* reaction Mo(CH2CHCH2)Cp(CO)2* → Mo(cyclo[CCHCHCHCH])(CH2CHCH2)(CO)2* + H* on Mo(321): harmonic transition-state theory on optB88-vdW//rev-vdW-DF2 (remark: the same calculation in rev-vdW-DF2 missed its lab check on barriers; an adsorbate's ring lies on the surface, and has nearly left its metal) log10(kf/s⁻¹) at 200 °C 3.9, log10(kf/s⁻¹) at 300 °C 5.5, log10(kf/s⁻¹) at 400 °C 6.6, common logarithm of the rate constant of the back reaction in s⁻¹ per site, at 300 °C and unit coverages -3.6
* reaction AlH3(N(CH3)3)* → AlH3* + N(CH3)3* on Al/Ni-terminated NiAl(110) precovered with 2.4 dmap per nm², 1.64 nm² cell, dmap: 1-dimethylamino-2-propoxide: harmonic transition-state theory on optB88-vdW//rev-vdW-DF2 (remark: the same calculation in rev-vdW-DF2 missed its lab check on clean surfaces' barriers; the layer has a lower arrangement that the search missed; the barrier may be far too high, as the path may not begin at the reactant's lowest pose; may be too fast, as any rise to the separated fragments isn't counted) log10(kf/s⁻¹) at 200 °C 2.5, log10(kf/s⁻¹) at 300 °C 4.3, log10(kf/s⁻¹) at 400 °C 5.6
* dissociation of adsorbed Ir(CH2CHCH2)(CO)3 into adsorbed Ir(CH2CCH2)(CO)3 and H on O-precovered Ir(211) (7.7 O atoms per nm²), periodic surface cell of 1.82 square nanometres: harmonic transition-state theory on optB88-vdW//rev-vdW-DF2 (remark: the same calculation in rev-vdW-DF2 missed its lab check on clean surfaces' barriers; an adsorbed state may be short-lived; it may split as it lands; the barrier may be too high, as the path starts above the reactants' lowest state; may be too fast, as any rise to the separated fragments isn't counted) log10(kf/s⁻¹) at 200 °C 4.0, log10(kf/s⁻¹) at 300 °C 5.6, log10(kf/s⁻¹) at 400 °C 6.7
* Langmuir–Hinshelwood step cyclo[C(CHCH3)CHCHCHCH](a) + O(a) → cyclo[C(CHCH2)CHCHCHCH](a) + OH(a) over Rh(100): harmonic transition-state theory on optB88-vdW//rev-vdW-DF2 (remark: the same calculation in rev-vdW-DF2 missed its lab check on barriers; a lower path, on which other bonds change too, may exist) lg(kf/s⁻¹) at 200 °C, site-normalised, unit coverages 3.0, lg(kf/s⁻¹) at 300 °C, site-normalised, unit coverages 4.6, lg(kf/s⁻¹) at 400 °C, site-normalised, unit coverages 5.8, common logarithm of the rate constant of the back reaction in s⁻¹ per site, at 300 °C and unit coverages 2.3
* the reaction Ni(CH2CHCH2)(Cp)* → Ni(cyclo[CCHCHCHCH])(CH2CHCH2)* + H* on Si-terminated NiSi2(111) precovered with 15.6 Ni per nm², 1.15 nm² cell: harmonic transition-state theory on optB88-vdW//rev-vdW-DF2 (remark: the same calculation in rev-vdW-DF2 missed its lab check on clean surfaces' barriers; may be too fast, as any rise to the separated fragments isn't counted) log10(kf/s⁻¹) at 200 °C 3.6, log10(kf/s⁻¹) at 300 °C 5.3, log10(kf/s⁻¹) at 400 °C 6.6, log10 of the reactive sticking coefficient at 300 °C 0.0
* the reaction TiF4* + SiH3* → TiF3* + SiH3F* on Si/Ti-terminated C54-TiSi2(131) (axes a < b < c): harmonic transition-state theory on r2SCAN+rVV10//rev-vdW-DF2 (remark: the same calculation in rev-vdW-DF2 missed its lab check on barriers) lg(kf/s⁻¹) at 200 °C, site-normalised, unit coverages -0.9, lg(kf/s⁻¹) at 300 °C, site-normalised, unit coverages 1.6, lg(kf/s⁻¹) at 400 °C, site-normalised, unit coverages 3.4, common logarithm of the rate constant of the back reaction in s⁻¹ per site, at 300 °C and unit coverages 3.7
* reaction CuO(Cp)* → CuO* + (Cp)* on Cu(111): harmonic transition-state theory on RPBE//rev-vdW-DF2 log10(kf/s⁻¹) at 200 °C 4.3, log10(kf/s⁻¹) at 300 °C 5.8, log10(kf/s⁻¹) at 400 °C 6.8, common logarithm of the rate constant of the back reaction in s⁻¹ per site, at 300 °C and unit coverages 10.0
* dissociation of adsorbed RuOF4 into adsorbed RuF4 and O on B-precovered Ru(0001) (23.6 B atoms per nm²), periodic surface cell of 1.02 square nanometres: harmonic transition-state theory on optB88-vdW//rev-vdW-DF2 (remark: the same calculation in rev-vdW-DF2 missed its lab check on clean surfaces' barriers; it may split as it lands; the layer has a lower arrangement that the search missed; the surface itself rearranges; the layer rearranges into a higher form than its reference, and a lower one may exist; the search may have missed a lower arrangement of the layer; may be too fast, as any rise to the separated fragments isn't counted; further bonds break past the saddle) log10(kf/s⁻¹) at 200 °C 10.3, log10(kf/s⁻¹) at 300 °C 10.7, log10(kf/s⁻¹) at 400 °C 11.0
* the reaction H2* + I* → HI* + H* on Mo/Si-terminated tetragonal MoSi2(110): harmonic transition-state theory on r2SCAN+rVV10//rev-vdW-DF2 (remark: the same calculation in rev-vdW-DF2 missed its lab check on barriers) lg(kf/s⁻¹) at 200 °C, site-normalised, unit coverages -2.2, lg(kf/s⁻¹) at 300 °C, site-normalised, unit coverages 0.3, lg(kf/s⁻¹) at 400 °C, site-normalised, unit coverages 2.1, common logarithm of the rate constant of the back reaction in s⁻¹ per site, at 300 °C and unit coverages 11.9
* dissociation of adsorbed SiF4 into adsorbed SiF3 and F on Pt(111): harmonic transition-state theory on optB88-vdW//rev-vdW-DF2 (remark: the same calculation in rev-vdW-DF2 missed its lab check on barriers) log10(kf/s⁻¹) at 200 °C -0.4, log10(kf/s⁻¹) at 300 °C 1.7, log10(kf/s⁻¹) at 400 °C 3.2, common logarithm of the rate constant of the back reaction in s⁻¹ per site, at 300 °C and unit coverages 10.9, log10 of the reactive sticking coefficient at 300 °C -10.7
* surface reaction SiI3N(C(CH3)(NCH3))(CH3)(ads) → Me-amd(ads) + SiI3(ads) on CoSi2(110) (Co/Si termination), Me-amd: N,N'-dimethylacetamidinate: harmonic transition-state theory on rev-vdW-DF2 (remark: this method missed its lab check on barriers; a lower, chelated state may have been missed; the saddle is mainly another motion than the bond's breaking; further bonds break past the saddle) log10(kf/s⁻¹) at 200 °C 9.3, log10(kf/s⁻¹) at 300 °C 10.0, log10(kf/s⁻¹) at 400 °C 10.5
* the reaction SiF3CH3* → SiF2CH3* + F* on Si-terminated ZrSi2(021) (axes c < a < b): harmonic transition-state theory on RPBE//rev-vdW-DF2 (remark: DFT didn't follow the whole path; the reactant is unbound in this method, so this means little) log10(kf/s⁻¹) at 200 °C 3.3, log10(kf/s⁻¹) at 300 °C 4.8, log10(kf/s⁻¹) at 400 °C 5.8